With PBEsol+D3(BJ), we obtain for C2F4 (P21/c) a cell volume per atom of 12.9 A^3/atom.